Calculated properties

Task: estimate the DFT (LDA) result for a periodic (111) heterostructure of alternating BaTiO$_{3}$ and BaSnO$_{3}$ perovskite layers (period of 1 + 1 cation planes, relaxed to zero stress) (remark: not checked against measurements).
Answer: energy relative to 0.5 perovskite BaTiO3 + 0.5 perovskite BaSnO3 -45.1 meV per formula unit